Simulation summary

At the r²SCAN level, Mg20 Mn8 O35 Zn7 in No. 148 shows a crystallographic density Dx of 4.74 g cm⁻³, an energy relative to the most stable decomposition products of 42 meV per atom and a cohesive energy Ec of 4.84 eV atom⁻¹.